{"formula": "monoclinic zirconia", "case": "substitutional germanium on the zirconium site complexed with substitutional gallium on the zirconium site, charge -3, atom: Ga with 6 O at 1.93 to 2.31 Å, part of the defect", "xc": "r²SCAN ΔSCF", "remark": "such values missed their lab check, which had only other elements", "core-level Ga 2p binding-energy shift (relative to Ga on Zr's site at charge -1) [eV]": -0.46, "initial-state part of the Ga 2p shift (relative to Ga on Zr's site at charge -1) [eV]": -0.45, "final-state (screening) part of the Ga 2p shift (relative to Ga on Zr's site at charge -1) [eV]": -0.01}
{"formula": "interstitial H near the interface of SiO2 on relaxed Si0.25Ge0.75(001)", "case": "amorphous SiO2 layer, 1.2 Å away from interface 2, bonded to 1 germanium when the charge is +1 and to 1 silicon when it is -1", "xc": "HSE06", "remark": "one site in one model; its rebonding leaves an atom further out short of a bond; its depth differs with its charge; this method missed its lab check; includes rebonding", "mass-weighted displacement ΔQ between the charge states (+1/-1) [amu^½ Å]": 10.5}
{"formula": "α-quartz silica", "sg": "P3_221", "case": "potassium interstitial complexed with substitutional carbon on the oxygen site, net magnetization 2 μB (q = +1), 1 μB (q = 0), metastable geometry for q = +1", "xc": "DD-r²SCAN + one-dimensional multiphonon theory with HSE06 coupling", "remark": "one vibration describes it poorly; the carrier changes its orbital on the way; from an extrapolated curve; such values missed their lab check badly, and real capture can be far faster", "direct multiphonon capture cross-section at 300 K (hole capture at charge 0) [cm²]": 3.6e-18}
{"formula": "P on N's site beside a vacancy of N in free-standing monolayer h-BN", "xc": "HSE06", "remark": "depends on the cell's size; a lower bound, as the guest's own compounds aren't counted; not checked against measurements", "formation energy when neutral (B-rich, with P from black P) [eV]": 5.45, "formation energy when neutral (N-rich, with P from black P) [eV]": 10.79}
{"formula": "bare Pd(111)", "case": "surface Pd atom (bonded to 9 Pd, and to C of the adsorbate; 0.1 Å above the adsorbate-free surface's top heavy atom; one of 2 alike) beside intact adsorbed aniline, coverage 0.95 per nm²", "xc": "r²SCAN+rVV10", "shortest bond length Pd-Pd [Å]": 2.75, "longest bond length Pd-Pd [Å]": 2.85, "bond length Pd-C (to the adsorbate) [Å]": 2.17}
{"formula": "hydroxylated m-HfO2(001) (7.6 bridging OH nm⁻²)", "case": "reaction O-H* + AlEt3 → O-AlEt2* + C2H6 (first ligand exchange), 1.06 nm² supercell", "xc": "r²SCAN+rVV10", "zero-point correction to the activation barrier (from the adsorbed state) [eV]": -0.09, "zero-point correction to the transition-state energy (relative to the separated reactants) [eV]": -0.05, "zero-point correction to the adsorption energy before reaction [eV]": 0.04, "zero-point correction to the reaction energy (from the separated reactants to the separated products) [eV]": 0.03}
{"formula": "α-gallium nitride", "case": "substitutional manganese on the gallium site complexed with substitutional boron on the gallium site, charge 0, spin 2, about C1 symmetry, nucleus: Ga with 4 N at 1.95 to 1.96 Å, 3.18 Å from the atom with the most spin", "xc": "r²SCAN on HSE06 geometries", "remark": "the sign means little, as η is near 1", "quadrupole coupling eQVzz/h of ⁶⁹Ga [MHz]": 1.63}
{"formula": "reconstructed, unterminated β-Si3N4(0001) slab", "case": "one impact of a neutral 15 eV Ar atom, polar angle 0°, aim offset 0.1 Å from the middle of the largest open gap between the top atoms, incoming line 0.24 Å from N (1.7 Å below top) and 1.54 Å from Si (1.9 Å below top), 0 K substrate, depths below the host's highest atom, negative above it", "xc": "r²SCAN molecular dynamics", "remark": "one trajectory, not a mean", "distance from the projectile to its nearest atom (at 84.5 fs) [Å]": 2.62, "distance from the projectile to its nearest atom (at 98.6 fs) [Å]": 2.96, "distance from the projectile to its nearest atom (at 112.6 fs) [Å]": 3.15, "distance from the projectile to its nearest atom (at 127.7 fs) [Å]": 3.44, "distance from the projectile to its nearest atom (at 141.7 fs) [Å]": 3.74}
{"formula": "non-crystalline HfOF2", "case": "reaction HfBr3* + F* + SiBr4(g) → HfBr4* + SiFBr3(g) at a top Hf atom (originally bonded to 6 F), 1.39 nm² surface cell", "xc": "rev-vdW-DF2//r²SCAN+rVV10", "remark": "not checked against measurements; a state may be metastable; one site of one small amorphous model", "reaction energy of the ligand's uptake [eV]": 0.21}
{"formula": "cluster of 6 Re atoms on Ti(0001)", "case": "no reaction with the surface", "xc": "RPBE", "remark": "the same calculation in r2SCAN+rVV10 missed its lab check; a larger cell may hold a lower, longer shape; the slab's magnetism may be an artefact", "energy of the heaped or upright form less the flat-lying form [eV]": 1.28}
{"formula": "hydroxyl-terminated hexagonal La2O3(0001) with a surface OH density of 10.0 nm⁻²", "case": "band of the O-H stretch of weakly hydrogen-bonded OH bonded to two La (one mode per cell) at the reacting site before the step O-H* + HfCl4 → O-HfCl3* + HCl, cell area 1.2 nm²", "xc": "PBEsol", "remark": "not checked against measurements; one of several forms of this termination; rough, from few k-points", "infrared intensity (per cell, summed over both in-plane directions) [km/mol]": 8.3}
{"formula": "SnS-type monolayer PbSnTe2 with Sn and Te in the upper half and Pb and Te in the lower half", "case": "fixed-cell uniform switching path, s the path length in the coordinates of every atom", "xc": "r²SCAN+rVV10", "remark": "not checked against measurements", "polar displacement of the metals along the armchair axis at s = 0.36 Å [Å]": -0.10, "polar displacement of the metals along the armchair axis at s = 0.41 Å [Å]": -0.13, "polar displacement of the metals along the armchair axis at s = 0.46 Å [Å]": -0.15}